Computed values

Within transition-state theory on HSE06-D3(BJ)//r2SCAN+rVV10 with a ωB97M-V cluster correction, the etch step (*O)3SiCl + HF(g) + H2O(g) → (*O)3SiF + HCl(g) + H2O(g) (HF replacing Cl, with H2O as the proton's relay) on α-cristobalite SiO2(101) slab terminated by 4.9 single Si–OH groups per nm² of surface (A_cell = 1.63 nm²) (remark: r2SCAN+rVV10 missed its lab check on barriers) is found to have a log10 of the forward rate constant (s⁻¹) at 25 °C, starting from the adsorbed reactant of -6.9, a log10 of the forward rate constant (s⁻¹) at 250 °C, starting from the adsorbed reactant of 0.8 and a log10 of the forward rate constant (s⁻¹) at 600 °C, starting from the adsorbed reactant of 4.9.
Within transition-state theory on r2SCAN+rVV10, the reaction SiH2Br2(g) → SiH2Br* + Br* (dissociative adsorption) at the two atoms of one dimer (bare Si and bare Si) on Si(001) 2x1 (rest of the surface covered with Cl) (A_cell = 2.36 nm²) (remark: this method missed its lab check on barriers) is found to have a log_10 k(1000 °C) for barrier crossing by the adsorbed reactant (k in s⁻¹) of 11.7.